First-principles data

| formula | space group | case | functional | remark | surface energy γ [J/m²] |
|---|---|---|---|---|---|
| zinc sulfide ZnS | No. 136 | (001) slab, film thickness 11.4 Å | DFT-r2SCAN | - | 0.58 |
| Hf-Zr-Ni-Al compound HfZr₂Ni₃Al₃ | No. 38 | (010) slab, film thickness 11.8 Å | DFT-PBEsol | - | 2.33 |
| Al₄SiO₈ (001) | No. 12 | film thickness 7.4 Å | RPBE | doubtful: it includes the strain energy of another functional's geometry | 1.18 |
| hexagonal WSi₂ (0001) | - | film thickness 8.9 Å | DFT-PBE | - | 1.93 |
| B20 CoGe (001) | No. 198 | film thickness 6.9 Å | DFT-PBE | doubtful | 1.25 |
| Ga₃P₂As (100) | No. 119 | film thickness 7.8 Å | PET-OMat-S (machine-learned potential) | - | 0.66 |
| Ir-Rh-Sn compound IrRh₂Sn | No. 139 | (100) slab, film thickness 5.9 Å | DFT-r2SCAN | doubtful: it includes the strain energy of another functional's geometry | 1.81 |
| Sb₂Te₃ (100) | No. 71 | film thickness 8.6 Å | DFT (LDA) | doubtful: it includes the strain energy of another functional's geometry | 0.38 |
| V-W compound V₂W₃ | No. 12 | (110) slab, film thickness 12.3 Å | optB88-vdW | doubtful: it includes the strain energy of another functional's geometry | 3.46 |
| PtCoOSe (11-20) | No. 160 | film thickness 7.9 Å | SevenNet-l3i5 (machine-learned potential) | - | 0.17 |
| B2 RuAl (110) | No. 221 | film thickness 6.3 Å | DFT-PBE | doubtful: it includes the strain energy of another functional's geometry | 2.22 |
| platinum palladium germanide PtPdGe₂ | No. 31 | (100) slab, film thickness 7.3 Å | MACE-MPA-0 (machine-learned potential) | - | 1.07 |
| Fe-Co-Pt-Ni compound Fe₃CoPtNi | No. 38 | (010) slab, film thickness 5.6 Å | DFT-PBE | - | 2.26 |
| CSi₄ (010) | No. 12 | film thickness 7.0 Å | DFT-PBEsol | - | 1.15 |
| BaSi | Cmcm | (100) surface, 9.9 Å film | PET-OMat-S (machine-learned potential) | - | 0.59 |
| WC-type ZrTe (11-20) | - | film thickness 11.4 Å | PET-OMAD-S (machine-learned potential) | - | 1.13 |
| SnGe₂S₃ (11-20) | No. 156 | film thickness 3.8 Å | DFT-PBEsol | - | 0.20 |
| Ti-Mo compound TiMo₅ | No. 10 | (100) slab, film thickness 8.3 Å | WC | doubtful: it includes the strain energy of another functional's geometry | 3.60 |
| zirconium tin selenide ZrSnSe₄ | No. 74 | (110) slab, film thickness 5.4 Å | MS2 | doubtful: it includes the strain energy of another functional's geometry | 0.29 |
| B2AsSb | R3m | (11-20) surface, 5.3 Å film | PBE+D4 | - | 1.54 |
| rutile VO₂ (100) | No. 136 | film thickness 6.9 Å | DFT-PBE | - | 0.54 |
| Zn₅S₃Se₂ (11-20) | No. 160 | film thickness 3.9 Å | DFT-PBEsol | - | 0.36 |
| LaOBiTe₂ (110) | No. 129 | film thickness 6.4 Å | r2SCAN+D4 | doubtful: it includes the strain energy of another functional's geometry | 0.65 |
| sodium silver chloride Na₃Ag₂Cl₅ | No. 71 | (010) slab, film thickness 5.5 Å | PET-OMat-S (machine-learned potential) | - | 0.13 |
| LaAsO₃ (001) | No. 11 | film thickness 12.1 Å | PET-OMat-S (machine-learned potential) | - | 0.42 |
| zirconium titanium vanadium carbide Zr₃Ti₂VC₆ | No. 12 | (010) slab, film thickness 4.8 Å | DFT-PBE | - | 3.23 |
| Ge₂Sb₂Te₅ (010) | No. 8 | film thickness 6.0 Å | DFT-PBEsol | - | 0.18 |
| TiSiN₂O (010) | No. 9 | film thickness 8.7 Å | DFT-r2SCAN | doubtful: it includes the strain energy of another functional's geometry | 1.66 |
| strontium boride SrB₆ | No. 221 | (110) slab, film thickness 11.9 Å | PBE+D3(BJ) | doubtful: it includes the strain energy of another functional's geometry | 3.22 |
| MgZnO2 | R-3m | (11-20) surface, 9.1 Å film | DFT-PBE | - | 1.68 |
| platinum palladium selenide PtPdSe₄ | No. 14 | (010) slab, film thickness 11.8 Å | DFT-PBEsol | - | 0.63 |
| Mo3Al | Immm | (010) surface, 6.6 Å film | PET-MAD-S 1.6 (machine-learned potential) | - | 2.75 |